Calculations on tantalum borate (TaBO4) (space group I41/amd) (temperature: 300, mass of: Ta, mass: 92.9) with Boltzmann equation in PET-MAD, on a structure that the potential relaxed and DFT didn't, with Ta's mass set to 92.9 yield an off-diagonal share of the phonon thermal conductivity at 300 K (BTE, machine-learned force field, mass of one atomic species changed) of 1.45 %, a proportion of heat-carrying phonon scattering due to 4-phonon interactions at 300 K (Peierls-Boltzmann equation, machine-learning force field, one element assigned a different mass) of 2.3 %, a phonon mean free path at 50% cumulative lattice thermal conductivity at 300 K (BTE, machine-learning potential, one element's mass changed) of 127.0 nm, an a-axis phonon thermal conductivity κph at T = 300 K (Boltzmann transport, machine-learned force field, one element's mass artificially changed) of 37.72 W m⁻¹ K⁻¹, a lattice thermal conductivity along the b axis at 300 K from the Boltzmann transport equation using a machine-learning potential with the atomic mass of one element changed of 37.72 W m⁻¹ K⁻¹ and a κ_lat,c (300 K, BTE, ML potential, mass substitution on one element) of 50.52 W m⁻¹ K⁻¹.
Calculations on NdRhTe (space group F-43m) (temperature: 300, mass of: Rh, mass: 192.2) with Boltzmann equation in PET-OMat, on a structure that the potential relaxed and DFT didn't, with Rh's mass set to 192.2 yield an off-diagonal share of the phonon thermal conductivity at 300 K (BTE, machine-learned force field, mass of one atomic species changed) of 4.64 %, a proportion of heat-carrying phonon scattering due to 4-phonon interactions at 300 K (Peierls-Boltzmann equation, machine-learning force field, one element assigned a different mass) of 11.5 %, a phonon mean free path at 50% cumulative lattice thermal conductivity at 300 K (BTE, machine-learning potential, one element's mass changed) of 8.8 nm, an a-axis phonon thermal conductivity κph at T = 300 K (Boltzmann transport, machine-learned force field, one element's mass artificially changed) of 1.70 W m⁻¹ K⁻¹, a lattice thermal conductivity along the b axis at 300 K from the Boltzmann transport equation using a machine-learning potential with the atomic mass of one element changed of 1.70 W m⁻¹ K⁻¹ and a κ_lat,c (300 K, BTE, ML potential, mass substitution on one element) of 1.70 W m⁻¹ K⁻¹.
Calculations on Ag2ZnSiTe4 (space group I-4) (temperature: 300, mass of: Ag, mass: 197.0) with Boltzmann equation in PET-MAD, on a structure that the potential relaxed and DFT didn't, with Ag's mass set to 197 yield an off-diagonal share of the phonon thermal conductivity at 300 K (BTE, machine-learned force field, mass of one atomic species changed) of 5.45 %, a proportion of heat-carrying phonon scattering due to 4-phonon interactions at 300 K (Peierls-Boltzmann equation, machine-learning force field, one element assigned a different mass) of 17.7 %, a phonon mean free path at 50% cumulative lattice thermal conductivity at 300 K (BTE, machine-learning potential, one element's mass changed) of 69.8 nm, an a-axis phonon thermal conductivity κph at T = 300 K (Boltzmann transport, machine-learned force field, one element's mass artificially changed) of 1.14 W m⁻¹ K⁻¹, a lattice thermal conductivity along the b axis at 300 K from the Boltzmann transport equation using a machine-learning potential with the atomic mass of one element changed of 1.14 W m⁻¹ K⁻¹ and a κ_lat,c (300 K, BTE, ML potential, mass substitution on one element) of 1.16 W m⁻¹ K⁻¹.
Calculations on CuPt2RhO6 (space group C2/m) (temperature: 300, mass of: Pt, mass: 58.9) with Boltzmann equation in PET-MAD, on a structure that the potential relaxed and DFT didn't, with Pt's mass set to 58.9 yield an off-diagonal share of the phonon thermal conductivity at 300 K (BTE, machine-learned force field, mass of one atomic species changed) of 0.50 %, a proportion of heat-carrying phonon scattering due to 4-phonon interactions at 300 K (Peierls-Boltzmann equation, machine-learning force field, one element assigned a different mass) of 3.0 %, a phonon mean free path at 50% cumulative lattice thermal conductivity at 300 K (BTE, machine-learning potential, one element's mass changed) of 77.8 nm, an a-axis phonon thermal conductivity κph at T = 300 K (Boltzmann transport, machine-learned force field, one element's mass artificially changed) of 50.76 W m⁻¹ K⁻¹, a lattice thermal conductivity along the b axis at 300 K from the Boltzmann transport equation using a machine-learning potential with the atomic mass of one element changed of 42.92 W m⁻¹ K⁻¹ and a κ_lat,c (300 K, BTE, ML potential, mass substitution on one element) of 20.13 W m⁻¹ K⁻¹.
Calculations on CuTaO3 (space group C2/m) (temperature: 300, mass of: Cu, mass: 254.0) with Boltzmann equation in PET-MAD, on a structure that the potential relaxed and DFT didn't, with Cu's mass set to 254 yield an off-diagonal share of the phonon thermal conductivity at 300 K (BTE, machine-learned force field, mass of one atomic species changed) of 10.00 %, a proportion of heat-carrying phonon scattering due to 4-phonon interactions at 300 K (Peierls-Boltzmann equation, machine-learning force field, one element assigned a different mass) of 13.0 %, a phonon mean free path at 50% cumulative lattice thermal conductivity at 300 K (BTE, machine-learning potential, one element's mass changed) of 16.9 nm, an a-axis phonon thermal conductivity κph at T = 300 K (Boltzmann transport, machine-learned force field, one element's mass artificially changed) of 2.17 W m⁻¹ K⁻¹, a lattice thermal conductivity along the b axis at 300 K from the Boltzmann transport equation using a machine-learning potential with the atomic mass of one element changed of 1.75 W m⁻¹ K⁻¹ and a κ_lat,c (300 K, BTE, ML potential, mass substitution on one element) of 2.90 W m⁻¹ K⁻¹.
Calculations on Ga3AlN4 (space group Pmn21) (temperature: 300, mass of: Al, mass: 69.7) with Boltzmann equation in PET-MAD, on a structure that the potential relaxed and DFT didn't, with Al's mass set to 69.7 yield an off-diagonal share of the phonon thermal conductivity at 300 K (BTE, machine-learned force field, mass of one atomic species changed) of 0.15 %, a proportion of heat-carrying phonon scattering due to 4-phonon interactions at 300 K (Peierls-Boltzmann equation, machine-learning force field, one element assigned a different mass) of 5.6 %, a phonon mean free path at 50% cumulative lattice thermal conductivity at 300 K (BTE, machine-learning potential, one element's mass changed) of 343.7 nm, an a-axis phonon thermal conductivity κph at T = 300 K (Boltzmann transport, machine-learned force field, one element's mass artificially changed) of 182.28 W m⁻¹ K⁻¹, a lattice thermal conductivity along the b axis at 300 K from the Boltzmann transport equation using a machine-learning potential with the atomic mass of one element changed of 188.57 W m⁻¹ K⁻¹ and a κ_lat,c (300 K, BTE, ML potential, mass substitution on one element) of 191.67 W m⁻¹ K⁻¹.
With Boltzmann equation in PET-OMat, on a structure that the potential relaxed and DFT didn't, with La's mass set to 209, we obtain for LaMnGaO5 (space group Pbam) (temperature: 300, mass of: La, mass: 209.0) an off-diagonal share of the phonon thermal conductivity at 300 K (BTE, machine-learned force field, mass of one atomic species changed) of 11.74 %, a proportion of heat-carrying phonon scattering due to 4-phonon interactions at 300 K (Peierls-Boltzmann equation, machine-learning force field, one element assigned a different mass) of 4.6 %, a phonon mean free path at 50% cumulative lattice thermal conductivity at 300 K (BTE, machine-learning potential, one element's mass changed) of 30.4 nm, an a-axis phonon thermal conductivity κph at T = 300 K (Boltzmann transport, machine-learned force field, one element's mass artificially changed) of 3.79 W m⁻¹ K⁻¹, a lattice thermal conductivity along the b axis at 300 K from the Boltzmann transport equation using a machine-learning potential with the atomic mass of one element changed of 3.85 W m⁻¹ K⁻¹ and a κ_lat,c (300 K, BTE, ML potential, mass substitution on one element) of 4.60 W m⁻¹ K⁻¹.
Calculations on CuBe2GaTe4 (space group I-42m) (temperature: 300, mass of: Cu, mass: 6.9) with Boltzmann equation in PET-MAD, on a structure that the potential relaxed and DFT didn't, with Cu's mass set to 6.9 yield an off-diagonal share of the phonon thermal conductivity at 300 K (BTE, machine-learned force field, mass of one atomic species changed) of 0.38 %, a proportion of heat-carrying phonon scattering due to 4-phonon interactions at 300 K (Peierls-Boltzmann equation, machine-learning force field, one element assigned a different mass) of 11.1 %, a phonon mean free path at 50% cumulative lattice thermal conductivity at 300 K (BTE, machine-learning potential, one element's mass changed) of 186.8 nm, an a-axis phonon thermal conductivity κph at T = 300 K (Boltzmann transport, machine-learned force field, one element's mass artificially changed) of 25.12 W m⁻¹ K⁻¹, a lattice thermal conductivity along the b axis at 300 K from the Boltzmann transport equation using a machine-learning potential with the atomic mass of one element changed of 25.12 W m⁻¹ K⁻¹ and a κ_lat,c (300 K, BTE, ML potential, mass substitution on one element) of 23.77 W m⁻¹ K⁻¹.
Calculations on Mg2HgCdS4 (space group R3m) (temperature: 300, mass of: Hg, mass: 112.4) with Boltzmann equation in PET-MAD, on a structure that the potential relaxed and DFT didn't, with Hg's mass set to 112.4 yield an off-diagonal share of the phonon thermal conductivity at 300 K (BTE, machine-learned force field, mass of one atomic species changed) of 3.66 %, a proportion of heat-carrying phonon scattering due to 4-phonon interactions at 300 K (Peierls-Boltzmann equation, machine-learning force field, one element assigned a different mass) of 18.9 %, a phonon mean free path at 50% cumulative lattice thermal conductivity at 300 K (BTE, machine-learning potential, one element's mass changed) of 14.9 nm, an a-axis phonon thermal conductivity κph at T = 300 K (Boltzmann transport, machine-learned force field, one element's mass artificially changed) of 5.29 W m⁻¹ K⁻¹, a lattice thermal conductivity along the b axis at 300 K from the Boltzmann transport equation using a machine-learning potential with the atomic mass of one element changed of 5.29 W m⁻¹ K⁻¹ and a κ_lat,c (300 K, BTE, ML potential, mass substitution on one element) of 1.32 W m⁻¹ K⁻¹.
Calculations on LiGaGeSi2As2 (space group R3m) (temperature: 300, mass of: Li, mass: 23.0) with Boltzmann equation in PET-MAD, on a structure that the potential relaxed and DFT didn't, with Li's mass set to 23 yield an off-diagonal share of the phonon thermal conductivity at 300 K (BTE, machine-learned force field, mass of one atomic species changed) of 2.37 %, a proportion of heat-carrying phonon scattering due to 4-phonon interactions at 300 K (Peierls-Boltzmann equation, machine-learning force field, one element assigned a different mass) of 10.9 %, a phonon mean free path at 50% cumulative lattice thermal conductivity at 300 K (BTE, machine-learning potential, one element's mass changed) of 68.1 nm, an a-axis phonon thermal conductivity κph at T = 300 K (Boltzmann transport, machine-learned force field, one element's mass artificially changed) of 15.15 W m⁻¹ K⁻¹, a lattice thermal conductivity along the b axis at 300 K from the Boltzmann transport equation using a machine-learning potential with the atomic mass of one element changed of 15.15 W m⁻¹ K⁻¹ and a κ_lat,c (300 K, BTE, ML potential, mass substitution on one element) of 4.42 W m⁻¹ K⁻¹.